Calculated properties

Calculations on the step Ru(acac)3* → Ru(CH3C(O)CHC(CH2)O)(acac)2* + H* on the (10-15) face of ruthenium precovered by 10.6 B atoms per nm² (1.69 nm² cell, acac: acetylacetonate) with optB88-vdW//rev-vdW-DF2 (remark: the same calculation in rev-vdW-DF2 missed its lab check on clean surfaces' barriers; the surface itself rearranges; the search may have missed a lower arrangement of the layer) yield an energy of the transition state relative to the gas-phase reactant of -2.66 eV.
With r2SCAN+rVV10//rev-vdW-DF2, we obtain for Mo(CO)6* → Mo(CO)5* + CO* on Mo(321) precovered with 10.8 H atoms/nm² (periodic surface cell of 1.67 square nanometres) (remark: the same calculation in rev-vdW-DF2 missed its lab check on clean surfaces' barriers; the saddle has no imaginary mode on a rigid slab) an energy of the transition state relative to the gas-phase reactant of -4.12 eV.
Calculations on the reaction Rh(Me-amd)(CO)2* → Rh(CH3NC(CH3)NCH2)(CO)2* + H* on Rh(111) precovered with 11.4 Al per nm² (1.57 nm² cell, Me-amd: N,N'-dimethylacetamidinate) with rev-vdW-DF2 (remark: this method missed its lab check on clean surfaces' barriers; the layer has a lower arrangement that the search missed; the surface itself rearranges; the search may have missed a lower arrangement of the layer) yield an energy of the transition state relative to the gas-phase reactant of -2.77 eV.
Calculations on the reaction Ir(MeCp)(chd)* → Ir(cyclo[C(CH2)CHCHCHCH])(chd)* + H* on Ir(100) (chd: 1,3-cyclohexadiene) with RPBE//rev-vdW-DF2 yield an energy of the transition state relative to the gas-phase reactant of -1.01 eV.